{"formula": "Ca₂Pd₃AgAs₄", "sg": "#115", "case": "Agᵢ⁰, 40-atom cell, from the pure elements", "xc": "r2SCAN+D3(BJ)-ATM+SOC", "remark": "doubtful: it includes the strain energy of another functional's geometry", "formation enthalpy [eV]": 1.5}
{"formula": "SrPtPoO₆", "sg": "#149", "case": "Poᵢ⁰, 27-atom cell, from the pure elements", "xc": "r2SCAN", "formation enthalpy [eV]": 2.3}
{"formula": "Cs2IrClBr5", "sg": "I4mm", "xc": "PBEsol", "cell volume per atom [Å^3/atom]": 32}
{"formula": "CaMg₂LaAg₄", "sg": "#166", "case": "Vac_Ag⁰ (14-fold site), 32-atom cell", "xc": "r2SCAN+D4", "N(E) within ~0.4 eV of EF [states/eV per atom]": 0.556}